Simulation summary

- m-ZrO2, complex of an O vacancy and O-site C (VO–CO), -1 charge state, spin-1/2, at O sites with 4 and 3 Zr neighbors at average distances of 2.21 and 2.09 Å respectively, near-C1 symmetry: DD-PBE0 on HSE06 geometries net spin on all the C atoms 0.05 electrons, net spin on all the O atoms 0.26 electrons, net spin on all the Zr atoms 0.70 electrons
- β-SiC, C-site F (FC), 3C structure, defect charge +2, electron spin 1/2, nearly C3v-symmetric: PBEsol on HSE06 geometries (remark: probably depends on the cell's size) net spin on all the C atoms 0.22 electrons, net spin on all the F atoms 0.04 electrons, net spin on all the Si atoms 0.74 electrons
- C in Fd-3m, #227, substitutional O (OC), q = +1, S = 1/2, approximately C_3v symmetry: PBEsol on HSE06 geometries net spin on all the C atoms 0.91 electrons, net spin on all the O atoms 0.09 electrons
- β-Ga2O3 in C2/m, C on O's site next to F on O's site, charge 0, spin 1/2, on the O site with 3 Ga at a mean 1.91 Å and the O site with 3 Ga at a mean 1.87 Å, about C1 symmetry: HSE06 hybrid DFT (remark: this charge is never the stable one) net spin on all the C atoms 0.81 electrons, net spin on all the F atoms 0.01 electrons, net spin on all the Ga atoms 0.03 electrons, net spin on all the O atoms 0.15 electrons
- diamond cubic Si in Fd-3m, interstitial C next to interstitial F, charge 0, spin 1/2, about Cs symmetry: HSE06 hybrid DFT (remark: sensitive to the k-mesh) net spin on all the C atoms 0.59 electrons, net spin on all the F atoms 0.00 electrons, net spin on all the Si atoms 0.41 electrons
- alpha-quartz SiO2 in P3221, #154, complex of Si-site P and Si-site C (PSi–CSi), 0 charge state, S = 1/2, symmetry close to C1: PBEsol on HSE06 geometries (remark: this charge is never the stable one) net spin on all the C atoms 0.61 electrons, net spin on all the O atoms 0.35 electrons, net spin on all the P atoms 0.00 electrons, net spin on all the Si atoms 0.04 electrons
- wurtzite ZnO in P63mc, #186, O-site C (CO), q = +1, S = 3/2, approximately C_3v symmetry: HSE06 hybrid DFT (remark: this charge is never the stable one) net spin on all the C atoms 2.01 electrons, net spin on all the O atoms 0.55 electrons, net spin on all the Zn atoms 0.45 electrons
- β-Si3N4 in P63/m, #176, complex of N-site O and Si-site C (ON–CSi), -2 charge state, spin-1/2, at the N site with 3 Si neighbors at an average distance of 1.74 Å, near-C1 symmetry: HSE06 hybrid DFT net spin on all the C atoms 0.70 electrons, net spin on all the N atoms 0.18 electrons, net spin on all the O atoms 0.03 electrons, net spin on all the Si atoms 0.09 electrons
- monoclinic HfO2 in P21/c, #14, complex of O-site F and O-site C (FO–CO), +2 charge state, spin-1/2, at O sites with 3 and 3 Hf neighbors at average distances of 2.08 and 2.08 Å respectively, near-C1 symmetry: DD-PBE0 on HSE06 geometries net spin on all the C atoms 0.72 electrons, net spin on all the F atoms 0.01 electrons, net spin on all the Hf atoms 0.07 electrons, net spin on all the O atoms 0.20 electrons